Simulation summary

According to optB88-vdW//r²SCAN+rVV10, dimethylbis(methylcyclopentadienyl)hafnium adsorbed on a full inhibitor layer of acetic acid (bound by AcOH + OH* → C2H3O2* + H2O; 3.4 per nm²) on amorphous SiO2 with 4.1×10¹⁴ OH/cm² (1.45 nm² periodic slab model) (remark: not checked against measurements; one patch of a glass that a learned potential made; the slab has a lower form) has an E_ads of the molecule (negative = bound) of -1.13 eV.